Compound  Space group  System  Theory  Remark  DOS within ~0.2 eV of EF [states/eV per atom]
SnSi₂CGe₂  Cm, monoclinic  +2.4% biaxial strain parallel to (001), zero out-of-plane strain  r2SCAN  doubtful  0.107